DFT results

Bi1 Ga2 Ge1 in #122 by r2SCAN+rVV10 → λ at the reflectance dip 520 nm, reflectance at the dip minimum 31 %
LiGeBr3 in R3c by r2SCAN+rVV10 shifted to the HSE06 gap → ordinary index n_o at 589 nm (E ⊥ c) 2.21, n_c(589 nm) 2.18